Simulation summary

With DFT-r2SCAN, we obtain for MgHg2Se3 (space group Cc) a ρ of 6.449 g/cc, a ⟨d_NN⟩ of 2.607 Å, a lattice constant a of 7.470 Å, a unit cell dimension b of 12.93 Å, a length of lattice vector c of 7.498 Å and a cell angle beta (conventional cell) of 109.6 degrees.

With DFT-r2SCAN, we obtain for Cs3KAg2As2 (space group Pm) (constrained to the Cs3KAg2P2 lattice) a K_0 of 24 GPa.

With DFT-PBEsol, we obtain for Ta2Ag9Ni (space group P4/mmm) (on the lattice of Ta2Pt9Ni) a ⟨d_NN⟩ of 2.725 Å and an average nearest-neighbor distance at the 12-coordinate Ag site of 2.766 Å.

With DFT-PBEsol, we obtain for PbSiCl6 (space group Fm-3m) a theoretical min. direct gap of 1.875 eV.